Calculated properties

According to GGA-PBEsol, a Nb_Mg center in calcium titanate-type MgAl2O4 (1 of 10 replaced) has a computed widest gap near the Fermi level of 4.400 eV and a computed gap between filled and empty levels of 0.114 eV.